PBEsol gives a (100)-oriented film of Y2NBi (around 11 Å in thickness, indices relative to the ordered structure's axes, outermost Y exchanged for Lu) a work function of 3.44 eV.
HSE06 gives a (001)-oriented film of Al2MnGe (around 8 Å in thickness, indices relative to the ordered structure's axes) a calculated band gap of 0.00 eV.
HSE06 predicts that Rh substituting for Si in orthorhombic SiS2 (space group Ibam) (25% Rh) has a calculated gap between filled and empty levels of 1.224 eV, a net spin moment of the cell of 1 μB and a largest spin moment on one atom of 0.489 μB.
HISS predicts that a (10-10)-oriented film of RhAgRb2Cl6 (around 12 Å in thickness, indices relative to the ordered structure's axes, outermost Rb exchanged for K) has a calculated smallest direct gap of 3.757 eV.
BEEF-vdW predicts that a Rh_Zn center in chalcopyrite ZnGeAs2 (1 of 8 replaced) (remark: doubtful: it includes the strain energy of another functional's geometry) has a substitution energy of 0.72 eV.
MACE-MPA-0 (machine-learned potential) predicts that Al5CuCo (space group R3m) has a bulk modulus of 97 GPa.
PBEsol predicts that a Ba_Sr center (site 3 of 3) in Ru2CaSr3O9 (space group P2_1/c) (1 of 12 replaced) (remark: not the ground state; doubtful) has a substitution energy of -0.47 eV.
PET-OMat-S (machine-learned potential) gives an Au_Zn center (site 2 of 2) in monoclinic ZnP2 (1 of 16 replaced) a substitution energy of 0.71 eV.
PBEsol predicts that a (101) slab of ZrCu2F8 (space group I422) (d_slab = 9.4 Å) has a magnetic moment of 0.18 μB/atom.
PET-OMat-S (machine-learned potential) predicts that La4SeS3 (space group Pm-3m) has a bulk modulus of 79 GPa.
BEEF-vdW predicts that a Cr_Nb center in Nb (space group Im-3m) (1 of 32 replaced) has a substitution energy of 0.40 eV.
SevenNet-0 (machine-learned potential) predicts that Bi substituting for Ge in Na2BeGeSe4 (space group I-4) (1 in 4) has a substitution energy of 0.68 eV.
SevenNet-l3i5 (machine-learned potential) predicts that Pd2Ni2PtZr (space group Imm2) (remark: doubtful: the cell and its end members may not have kept one structure) has an energy of mixing from ZrPtNi4 and ZrPtPd4 in the F-43m structure of 9.613 meV/atom.
HSE06 gives an Ag_Mg center in Ni3Mg2As (space group P6_3/mmc) (1 of 12 replaced) a density of states within about 0.4 eV of the Fermi level of 0.376 states/eV per atom.
LDA predicts that AlMgIr2 (space group P4/mmm) has a density of states within about 0.4 eV of the Fermi level of 0.384 states/eV per atom.
HSE06 gives the (10-10) surface of FeCoSi (space group P-62m) (5.1 Å film) (remark: doubtful) a work function of 4.33 eV.
r²SCAN+D3(BJ)-ATM gives Rh4Ir (space group I4/m) a volume of 13.7 Å³/atom.
r2SCAN gives a neutral H interstitial in TaSi2C3 (space group I-4m2) (30-atom cell) a density of states within about 0.4 eV of the Fermi level of 0.281 states/eV per atom.
rev-vdW-DF2 gives the (110) surface of AuCu (space group Pm-3m) (6.5 Å film) (remark: doubtful) a density of states within about 0.2 eV of the Fermi level of 0.312 states/eV per atom.
r2SCAN gives Hf6C3O2 (space group C2/m) (remark: doubtful: two programs disagree under PBEsol) a formation energy of -1.67 eV/atom.
r2SCAN predicts that S substituting for P in Ga4NPAs2 (space group Pmm2) (1 in 4) has a lattice constant a of 3.790 Å, a lattice constant b of 7.617 Å, a lattice constant c of 5.254 Å, a mean distance from the doped site to its 4 nearest neighbours of 2.491 Å and a change in volume per atom of 0.600 %.
r2SCAN predicts that Y2CaSe4 (space group Imma) has an electron effective mass of 0.41 m_e.
HSEsol gives a (0001)-oriented film of Pd4Sc3Mg2 (around 9 Å in thickness, indices relative to the ordered structure's axes, outermost Sc exchanged for Zr) a calculated band gap of 0.00 eV.
PBEsol gives a (110) slab of pyrite-type MgTe2 (d_slab = 9.9 Å) an electron affinity of 3.93 eV.